Computed values

crystal  symmetry  functional  average distance d_avg from Te to the 2 nearest atoms [Å]
GeSeTe  P21/c  rev-vdW-DF2  2.630
Sb2SnTe3Se2  P1  HSE06+D3  2.790